DFT results

SiO on the (110) surface of molybdenum | detailed balance with unit sticking on optB88-vdW//rev-vdW-DF2 (remark: the same calculation in rev-vdW-DF2 missed its lab check on binding energies) | log10 of the desorption rate constant in s⁻¹ at 200 °C -17.6 | log10 of the desorption rate constant in s⁻¹ at 300 °C -11.7 | log10 of the desorption rate constant in s⁻¹ at 400 °C -7.6
SiCl3OH on Si-terminated hexagonal MoSi2(10-11) | detailed balance with unit sticking on rev-vdW-DF2 (remark: this method missed its lab check on binding energies) | log10 of the desorption rate constant in s⁻¹ at 200 °C 11.4 | log10 of the desorption rate constant in s⁻¹ at 300 °C 12.3 | log10 of the desorption rate constant in s⁻¹ at 400 °C 12.8